First-principles data

formula, system, method, remark, result
"stack of MoSe2, MoSe2 and WSe2 (bottom to top) in AbA BcB CbC stacking", "stacking order: bottom → top, anions: uppercase, in-plane lattices: strained to match", r2SCAN+rVV10, not checked against measurements, valence-band maximum (VBM) at Γ vs. vacuum above the slab -5.223 eV; layer-projected weight of the valence band maximum (VBM) on layer 1 from the bottom 12 %; layer-projected weight of the valence band maximum (VBM) on layer 2 from the bottom 54 %; layer-projected weight of the valence band maximum (VBM) on layer 3 from the bottom 34 %; E_CBM at wave vector 0.56 × ΓK w.r.t. the vacuum above the top surface -4.020 eV; contribution of layer 1 from the bottom to the conduction band minimum 44 %
single-layer WS2 stacked on polar single-layer CuInP2S6, "(2×2)/(1×1) supercell, lattice mismatch taken up by the polar layer, its dipole and Cu side facing WS2", rev-vdW-DF2, not checked against measurements, absolute VBM position (referenced to the vacuum above) -5.942 eV; CBM vs. vacuum (top surface) -4.841 eV
bilayer 3R-WS2 with stacking sequence AbA-BcB from bottom to top, "under -2% biaxial strain, stacking listed bottom to top, anions in uppercase", LDA, not checked against measurements, absolute VBM position (referenced to the vacuum above) -5.716 eV; CBM vs. vacuum (top surface) -4.250 eV
antiparallel bilayer of GaS on H-MoTe2 in AbA CbbC stacking, "stacking order: bottom → top, anions: uppercase, in-plane lattices: strained to match", rev-vdW-DF2, not checked against measurements, absolute VBM position (referenced to the vacuum above) -5.128 eV; CBM vs. vacuum (top surface) -4.079 eV
"a stack of α-In2Se3 (fourfold side down), α-In2Se3 (fourfold side down) and α-In2Se3 (fourfold side up) (bottom to top) in AbBcA BcCaB CbAaC stacking", "sites lettered from the bottom, anions in capitals", rev-vdW-DF2, "not checked against measurements; rough, as the gap is nearly or fully closed", absolute VBM position (referenced to the vacuum above) -5.207 eV; CBM vs. vacuum (top surface) -5.280 eV
a 4-layer stack of BN in Ab Ba Ab Ba stacking, "sites lettered from the bottom, anions in capitals", rev-vdW-DF2, not checked against measurements, absolute VBM position (referenced to the vacuum above) -6.026 eV; CBM vs. vacuum (top surface) -1.778 eV
4L-MoSe2 (AbA CaC AcA CbC), "registry given bottom first, anions in caps", r2SCAN+rVV10, not checked against measurements, valence-band maximum (VBM) at Γ vs. vacuum above the slab -5.286 eV; layer-projected weight of the valence band maximum (VBM) on layer 1 from the bottom 12 %; layer-projected weight of the valence band maximum (VBM) on layer 2 from the bottom 38 %; layer-projected weight of the valence band maximum (VBM) on layer 3 from the bottom 38 %; layer-projected weight of the valence band maximum (VBM) on layer 4 from the bottom 12 %; E_CBM at wave vector 0.56 × ΓK w.r.t. the vacuum above the top surface -4.164 eV
5-layer stack of WSe2 in AbA CaC AbA BaB AcA stacking, "registry given bottom first, anions in caps", HSE06 on r2SCAN+rVV10 geometries, not checked against measurements, valence-band maximum (VBM) at Γ vs. vacuum above the slab -5.293 eV; layer-projected weight of the valence band maximum (VBM) on layer 1 from the bottom 3 %; layer-projected weight of the valence band maximum (VBM) on layer 2 from the bottom 18 %; layer-projected weight of the valence band maximum (VBM) on layer 3 from the bottom 37 %; layer-projected weight of the valence band maximum (VBM) on layer 4 from the bottom 33 %; layer-projected weight of the valence band maximum (VBM) on layer 5 from the bottom 9 %
"H-MoSTe on WSe2 (bilayer, AbA BaB, S-Mo-Te bottom to top)", "stacking order: bottom → top, anions: uppercase, in-plane lattices: strained to match", optB86b-vdW, not checked against measurements, absolute VBM position (referenced to the vacuum above) -3.852 eV; CBM vs. vacuum (top surface) -3.473 eV
an SnS-type monolayer of SnTe, "at +4% strain along the armchair axis with the other axis held, relaxed from a polar start", PBEsol with spin-orbit coupling, not checked against measurements, valence band maximum relative to the vacuum above (at 0.80 of the way from Γ to X) -4.113 eV; E_CBM at wave vector 0.83 × ΓY w.r.t. the vacuum above the top surface -3.665 eV
monolayer H-MoTe2 on a polar monolayer of α-In2Se3, "2×2 on √3×√3 cells, rotated by 30°, the polar layer strained to fit, the polar layer's dipole away from H-MoTe2, which lies on its sixfold side", rev-vdW-DF2 with spin-orbit coupling, "not checked against measurements; rough, as the gap is nearly or fully closed", valence band maximum relative to the vacuum above (at K in the supercell's folded zone) -4.965 eV; layer-projected weight of the valence band maximum (VBM) on layer 1 from the bottom 1 %; layer-projected weight of the valence band maximum (VBM) on layer 2 from the bottom 99 %; lowest conduction band energy (at Γ of the folded supercell zone) minus the top vacuum energy -5.098 eV; contribution of layer 1 from the bottom to the conduction band minimum 73 %; contribution of layer 2 from the bottom to the conduction band minimum 27 %
"a stack of MoS2, WS2 and WS2 (bottom to top) in AbA BcB AbA stacking", "sites lettered from the bottom, anions in capitals, strained to a common lattice", r2SCAN+rVV10, not checked against measurements, valence-band maximum (VBM) at Γ vs. vacuum above the slab -5.387 eV; layer-projected weight of the valence band maximum (VBM) on layer 1 from the bottom 14 %; layer-projected weight of the valence band maximum (VBM) on layer 2 from the bottom 62 %; layer-projected weight of the valence band maximum (VBM) on layer 3 from the bottom 24 %; K-point conduction-band minimum (CBM) measured from the upper-surface vacuum level -4.359 eV; contribution of layer 1 from the bottom to the conduction band minimum 100 %
a 6-layer stack of InSe in AbbA BccB AbbA BccB AbbA BccB stacking, "sites lettered from the bottom, anions in capitals", HSE06 on r2SCAN+rVV10 geometries, not checked against measurements, valence-band maximum (VBM) at Γ vs. vacuum above the slab -5.846 eV; layer-projected weight of the valence band maximum (VBM) on layer 1 from the bottom 7 %; layer-projected weight of the valence band maximum (VBM) on layer 2 from the bottom 17 %; layer-projected weight of the valence band maximum (VBM) on layer 3 from the bottom 26 %; layer-projected weight of the valence band maximum (VBM) on layer 4 from the bottom 25 %; layer-projected weight of the valence band maximum (VBM) on layer 5 from the bottom 18 %
SnS-structured SnS in the monolayer limit, "biaxial strain of +1%, optimized from a polar starting geometry", HSE06 on r2SCAN+rVV10 geometries, not checked against measurements, valence-band maximum (VBM) at Γ vs. vacuum above the slab -5.174 eV; E_CBM at wave vector 0.80 × ΓY w.r.t. the vacuum above the top surface -2.893 eV
bilayer of α-In2Se3-type In2S3 (fourfold side down) on α-In2Se3-type In2S3 (fourfold side up) in AcBbA CbBaC stacking, "registry given bottom first, anions in caps", r2SCAN+rVV10, "not checked against measurements; a layer's own planes slip at some shifts, so it may keep its form only by symmetry", valence-band maximum (VBM) aligned to the vacuum above the slab (at a fraction 0.25 of the Γ→M line) -7.408 eV; layer-projected weight of the valence band maximum (VBM) on layer 1 from the bottom 50 %; layer-projected weight of the valence band maximum (VBM) on layer 2 from the bottom 50 %; E_CBM at Γ w.r.t. the vacuum above the top surface -6.032 eV; contribution of layer 1 from the bottom to the conduction band minimum 50 %; contribution of layer 2 from the bottom to the conduction band minimum 50 %
monolayer SnS2 on a polar monolayer of α-In2Se3-type Ga2S3, "1×1 on 1×1 cells, the polar layer strained to fit, the polar layer's dipole towards SnS2, which lies on its fourfold side", HSE06 on r2SCAN+rVV10 geometries, not checked against measurements, valence-band maximum (VBM) aligned to the vacuum above the slab (at a fraction 0.33 of the Γ→M line) -6.028 eV; layer-projected weight of the valence band maximum (VBM) on layer 1 from the bottom 100 %; layer-projected weight of the valence band maximum (VBM) on layer 2 from the bottom 0.00 %; M-valley conduction band edge Ec relative to the vacuum level on the upper side -4.936 eV; contribution of layer 1 from the bottom to the conduction band minimum 2 %; contribution of layer 2 from the bottom to the conduction band minimum 98 %
a 5-layer stack of MoS2 in AbA BaB AcA CbC BcB stacking, "sites lettered from the bottom, anions in capitals", LDA, not checked against measurements, absolute VBM position (referenced to the vacuum above) -5.482 eV; CBM vs. vacuum (top surface) -4.726 eV
parallel bilayer of H-WTe2 on H-MoTe2 in AbA BcB stacking, "stacking order: bottom → top, anions: uppercase, in-plane lattices: strained to match", optB86b-vdW, not checked against measurements, absolute VBM position (referenced to the vacuum above) -4.855 eV; CBM vs. vacuum (top surface) -3.913 eV
van der Waals bilayer of WSSe in AbA BcB registry with the Se sides of its two Se-W-S layers facing each other, "registry given bottom first, anions in caps", optB86b-vdW, not checked against measurements, absolute VBM position (referenced to the vacuum above) -5.868 eV; CBM vs. vacuum (top surface) -4.417 eV
monolayer MoS2 on a polar monolayer of α-In2Se3-type Ga2S3, "2×2 on √3×√3 cells, rotated by 30°, the polar layer strained to fit, the polar layer's dipole towards MoS2, which lies on its fourfold side", optB86b-vdW, not checked against measurements, absolute VBM position (referenced to the vacuum above) -5.691 eV; CBM vs. vacuum (top surface) -4.353 eV
"WSSe/MoSe2 heterobilayer with AbA BaB stacking (WSSe on top, S-W-Se from bottom to top)", "stacking order: bottom → top, anions: uppercase, in-plane lattices: strained to match", LDA, not checked against measurements, absolute VBM position (referenced to the vacuum above) -4.723 eV; CBM vs. vacuum (top surface) -3.662 eV
a bilayer of GaSe-type In2SSe (S-In-In-Se from the bottom) on InSe in AbbA CaaC stacking, "sites lettered from the bottom, anions in capitals, strained to a common lattice", LDA, not checked against measurements, absolute VBM position (referenced to the vacuum above) -5.806 eV; CBM vs. vacuum (top surface) -4.677 eV
antiparallel SnSe2/HfSe2 heterobilayer with AbC BaC stacking (SnSe2 on top), "stacking order: bottom → top, anions: uppercase, in-plane lattices: strained to match", HSE06 on r2SCAN+rVV10 geometries, not checked against measurements, valence-band maximum (VBM) at Γ vs. vacuum above the slab -6.241 eV; layer-projected weight of the valence band maximum (VBM) on layer 1 from the bottom 98 %; layer-projected weight of the valence band maximum (VBM) on layer 2 from the bottom 2 %; M-valley conduction band edge Ec relative to the vacuum level on the upper side -5.059 eV; contribution of layer 1 from the bottom to the conduction band minimum 29 %; contribution of layer 2 from the bottom to the conduction band minimum 71 %
single-layer SnSe with the SnS-type structure, "biaxial strain of +2%, optimized from a polar starting geometry", HSE06 on r2SCAN+rVV10 geometries, not checked against measurements, valence band maximum relative to the vacuum above (at 0.78 of the way from Γ to X) -4.980 eV; conduction band minimum relative to the vacuum above (at 0.80 of the way from Γ to X) -3.152 eV
1L-WS2 on polar 1L-Ga2S3 (α-In2Se3 type), "2×2 WS2 on the tetrahedral side of a √3×√3 polar layer strained to match, 30° twist, P toward WS2", HSE06 on r2SCAN+rVV10 geometries, not checked against measurements, valence band maximum relative to the vacuum above (at 0.50 of the way from Γ to K in the supercell's folded zone) -6.052 eV; layer-projected weight of the valence band maximum (VBM) on layer 1 from the bottom 100 %; layer-projected weight of the valence band maximum (VBM) on layer 2 from the bottom 0.00 %; conduction band minimum relative to the vacuum above (at K in the supercell's folded zone) -3.797 eV; contribution of layer 1 from the bottom to the conduction band minimum 0.00 %; contribution of layer 2 from the bottom to the conduction band minimum 100 %
antiparallel ZrS2/H-MoTe2 heterobilayer with AbA BaC stacking (ZrS2 on top), "stacking order: bottom → top, anions: uppercase, in-plane lattices: strained to match", r2SCAN+rVV10, "not checked against measurements; rough, as the gap is nearly or fully closed", VBM at K relative to the vacuum level above -5.426 eV; layer-projected weight of the valence band maximum (VBM) on layer 1 from the bottom 100 %; layer-projected weight of the valence band maximum (VBM) on layer 2 from the bottom 0.00 %; M-valley conduction band edge Ec relative to the vacuum level on the upper side -5.405 eV; contribution of layer 1 from the bottom to the conduction band minimum 2 %; contribution of layer 2 from the bottom to the conduction band minimum 98 %
3-layer stack of GaS in AbbA BaaB AbbA stacking, "registry given bottom first, anions in caps", optB86b-vdW, not checked against measurements, absolute VBM position (referenced to the vacuum above) -5.984 eV; CBM vs. vacuum (top surface) -4.079 eV
an antiparallel bilayer of CdI2-type PbCl2 on InSe in AbbA BaC stacking, "sites lettered from the bottom, anions in capitals, strained to a common lattice", LDA, not checked against measurements, absolute VBM position (referenced to the vacuum above) -6.005 eV; CBM vs. vacuum (top surface) -4.629 eV
monolayer MoS2 on a polar monolayer of CuInP2S6, "2×2 on 1×1 cells, the polar layer strained to fit, the polar layer's dipole away from MoS2, which lies on its side without the Cu", r2SCAN+rVV10, not checked against measurements, valence band maximum relative to the vacuum above (at Γ in the supercell's folded zone) -6.116 eV; layer-projected weight of the valence band maximum (VBM) on layer 1 from the bottom 5 %; layer-projected weight of the valence band maximum (VBM) on layer 2 from the bottom 95 %; lowest conduction band energy (at Γ of the folded supercell zone) minus the top vacuum energy -5.059 eV; contribution of layer 1 from the bottom to the conduction band minimum 97 %; contribution of layer 2 from the bottom to the conduction band minimum 3 %
van der Waals bilayer of MoSSe in AbA BcB registry with the Se sides of its two Se-Mo-S layers facing each other, "registry given bottom first, anions in caps", r2SCAN+rVV10, not checked against measurements, valence-band maximum (VBM) at Γ vs. vacuum above the slab -6.063 eV; layer-projected weight of the valence band maximum (VBM) on layer 1 from the bottom 45 %; layer-projected weight of the valence band maximum (VBM) on layer 2 from the bottom 55 %; E_CBM at wave vector 0.55 × ΓK w.r.t. the vacuum above the top surface -4.611 eV; contribution of layer 1 from the bottom to the conduction band minimum 56 %; contribution of layer 2 from the bottom to the conduction band minimum 44 %
"WSSe/WSe2 heterobilayer with AbA BaB stacking (WSSe on top, Se-W-S from bottom to top)", "stacking order: bottom → top, anions: uppercase, in-plane lattices: strained to match", optB86b-vdW, not checked against measurements, absolute VBM position (referenced to the vacuum above) -5.835 eV; CBM vs. vacuum (top surface) -4.520 eV
"H-MoSTe on MoSe2 (bilayer, AbA CaC, S-Mo-Te bottom to top)", "stacking order: bottom → top, anions: uppercase, in-plane lattices: strained to match", LDA, not checked against measurements, absolute VBM position (referenced to the vacuum above) -3.806 eV; CBM vs. vacuum (top surface) -3.550 eV